Simulation summary

When the mean spectrum of 32 random O atoms in amorphous indium gallium zinc oxide with an atomic ratio of In:Ga:Zn = 5:1:3 (pristine, broadened by 1 eV, energies aligned to the experimental peak of ZnO) is calculated with r2SCAN with half a core hole (remark: such values missed their lab check; a learned potential made the glass), the oxygen K-edge photoabsorption onset (defined by σ reaching 0.25 Mb) is 531.54 eV, the center of mass of the O K-edge XAS spectrum between 528 and 548 eV is 538.59 eV, the energy of the 1st of 2 peaks in the oxygen K-edge X-ray absorption spectrum is 534.0 eV and the energy position of oxygen K-edge XANES peak 2 of 2 is 537.2 eV.
When trisilicon tetranitride (P6_3/m, #176) (isostructural with β-Si3N4, [2-1-13] tensile strain under uniaxial stress conditions) is calculated with RPBE, the Cauchy stress at 1% tensile strain is 2.86 GPa, the Cauchy stress at 2.5% tensile strain is 7.15 GPa, the Cauchy stress at 5% tensile strain is 14.2 GPa, the Cauchy stress at 7.5% tensile strain is 20.9 GPa, the Cauchy stress at 10% tensile strain is 27.2 GPa and the Cauchy stress at 12.5% tensile strain is 32.8 GPa.
When an O atom (bonded to 3 In; 3.11 Å from the defect) at an O vacancy holding one H (charge -1; as H on metal; the missing O was bonded to 2 In and 1 Ga; nearest metals Ga at 2.1 Å, Ga at 2.3 Å, In at 2.6 Å, In at 2.8 Å and In at 3.5 Å) in amorphous InGaZnO4 is calculated with HSE06 on r2SCAN geometries (remark: such values missed their lab check; a learned potential made the glass; it may ionize in a larger cell; metals trap two of the electrons, and in HSE06 such forms are almost never as stable as charge +1), the electric quadrupole coupling constant C_Q of the O-17 nucleus is 4.17 MHz.
When the abstraction SiHCl3(g) + Cl(g) → SiCl3(g) + HCl(g) is calculated with transition-state theory with Eckart tunneling on PW6B95-D3(BJ)//ωB97X-D3(BJ) (remark: overstated, as the saddle lies below the reactants), the log10(k∞/cm³ molecule⁻¹ s⁻¹) at 100 °C is -10.8, the log10(k∞/cm³ molecule⁻¹ s⁻¹) at 200 °C is -10.9, the log10(k∞/cm³ molecule⁻¹ s⁻¹) at 300 °C is -10.9 and the log10(k∞/cm³ molecule⁻¹ s⁻¹) at 400 °C is -11.0.
When H_i near the SiO2/Si(001) interface in model 2 (0.1 Å into Si from interface 2, 2 Si bonds at q = +1, 1 Si bonds at q = -1) is calculated with DFT (r2SCAN) (remark: one site in one model; shallow levels aren't counted), the charge state of lowest formation energy with EF at the silicon valence band edge is 1 e and the stable charge state at the Si CBM is 0.00 e.
We ran harmonic transition-state theory on r2SCAN+rVV10//rev-vdW-DF2 on Ti(HI)(NH)I3* → Ti(NH)I3* + HI* on N/Ti-terminated TiN(100) (remark: the same calculation in rev-vdW-DF2 missed its lab check on barriers; the barrier may be far too high, as the path may not begin at the reactant's lowest pose; only an estimate, as no saddle converged) and found that its log10(kf/s⁻¹) at 200 °C is 2.7, its log10(kf/s⁻¹) at 300 °C is 4.3, its log10(kf/s⁻¹) at 400 °C is 5.4 and its log10 of the reverse rate constant in s⁻¹ at 300 °C, per site at unit coverages is 3.0.
We ran r2SCAN+rVV10 on SiH3(NMe2) adsorbed on bare Ni(111) (coverage 1.20 per nm², reacted: split into SiC2H8N (on Ni) and H (on Ni), 1 Si-H bond opened) and found that its shortest bond from adsorbate Si to surface Ni is 2.18 angstrom, its shortest bond from adsorbate N to surface Ni is 2.08 angstrom and its shortest bond from adsorbate H to surface Ni is 1.58 angstrom.
We ran DD-PBE0 on HSE06 geometries on Ga-site Co (Co_Ga) in monoclinic gallium sesquioxide (charge -1, spin 3/2, on the Ga site with 6 O at a mean 2.00 Å, about Cs symmetry, nucleus: Ga with 4 O at 1.84 Å, 3.44 Å from the atom with the most spin, mean of 2 alike) and found that its CQ(⁶⁹Ga) is -15.5 MHz and its Voronoi spin population of the atom is 0.002 electrons.
When RhO(cod) adsorbed on Rh(111) (cod: 1,5-cyclooctadiene) is calculated with rev-vdW-DF2 (remark: this method missed its lab check), the formation energy (reference phases: Rh(s), CH4(g), H2O(g), H2(g)) is 7.08 eV.
We ran DLPNO-CCSD(T)/CBS//B3LYP-D4 plus ωB97M-V/SMD solvation on water-induced Si–C bond rupture in a low-κ organosilicate modeled as a Si(CH3)2(OH)-CH3 cluster in aqueous solution (3 further explicit waters, in pure water, dissociative path) (remark: this method missed its lab check) and found that its ΔG‡ at 25 °C (maximum rise in G from the reactants or any prior minimum) is 217.9 kJ mol⁻¹ and its decadic logarithm of the Eyring–Polanyi rate per bond in s⁻¹ at 25 °C in neat water is -25.4.
We ran r2SCAN+rVV10//rev-vdW-DF2 on atomic Cu adsorbed on Al-terminated θ-CuAl2(001) precovered with 6.8 CH3 per nm² (simulation cell of 1.46 nm² in the surface plane) (remark: the same calculation in rev-vdW-DF2 missed its lab check on clean surfaces; the surface itself rearranges; the layer rearranges into a higher form than its reference, and a lower one may exist; an adsorbed atom has sunk below the surface) and found that its E_f vs. bulk Cu is -0.10 eV and its weakening of adsorption relative to the clean surface (positive if weaker) is -0.50 eV.
We ran r2SCAN+rVV10 on C2H4 on the Si(100)-(2×1):H surface, one H on every dimer atom (coverage 0.85 per nm², reacted: C2H5 (with H from the surface, on Si)) (remark: not checked against measurements; other products may be lower) and found that its reactive adsorption energy E_ads vs. gas-phase adsorbate (more negative = stronger binding) is -1.66 eV.
We ran PBEsol (partly with r2SCAN force constants) + T-matrix and Boltzmann transport on Ga on C's site in 3C-SiC (F-43m) (charge -1, no free-carrier scattering, 1e20 defects/cm³) (remark: the same calculation in r2SCAN missed its lab check on dopants that give free carriers; the defect's scattering is probably a little low) and found that its mean phonon-defect scattering rate τ⁻¹ at a frequency of 2 THz is 0.68 ns⁻¹, its mean phonon-defect scattering rate τ⁻¹ at a frequency of 3 THz is 7.0 ns⁻¹, its mean phonon-defect scattering rate τ⁻¹ at a frequency of 4 THz is 140 ns⁻¹, its mean phonon-defect scattering rate τ⁻¹ at a frequency of 6 THz is 100 ns⁻¹, its mean phonon-defect scattering rate τ⁻¹ at a frequency of 8 THz is 140 ns⁻¹ and its mean phonon-defect scattering rate τ⁻¹ at a frequency of 12 THz is 120 ns⁻¹.
We ran r2SCAN+rVV10 on the reaction O-H* + Hf(OtBu)4 → O-Hf(OtBu)3* + tBuOH (Hf(OtBu)4 = tetrakis(tert-butoxo)hafnium) at a full inhibitor layer of butanethiol (bound by BuSH + OH* → C4H9S* + H2O; 3.3 per nm²), less one molecule per cell, on amorphous HfO2 surface bearing 6.7 OH groups per nm² (lateral cell area: 1.19 nm²) (remark: not checked against measurements; an unconfirmed saddle; crowded by its periodic images; one patch of a glass that a learned potential made) and found that its surface reaction barrier starting from the adsorbed state is 0.32 eV.
We ran r2SCAN+rVV10//rev-vdW-DF2 on the elementary step *CHNH2 → *CNH2 + *H on the Si/Ti-terminated (131) facet of TiSi2 (C54 structure, a < b < c) (remark: the same calculation in rev-vdW-DF2 missed its lab check) and found that its energy barrier for the surface reaction from the adsorbed initial state is 0.82 eV.
We ran TASK on r2SCAN geometries on SnO2 (P42/mnm) with Ce on 6.25% of the Sn sites (1.7×10²¹ cm⁻³) (periodic array of neutral dopants, at the undoped r2SCAN lattice, no spin-orbit coupling) (remark: not checked against measurements) and found that its mean energy of the Ce f level in the conduction band (above the valence band edge) is 3.14 eV, its bottom of the Ce f level in the conduction band (above the valence band edge) is 2.73 eV, its top of the Ce f level in the conduction band (above the valence band edge) is 3.65 eV, its filling of the Ce f level in the conduction band is 0.0 % and its share on Ce of the Ce f level in the conduction band is 94 %.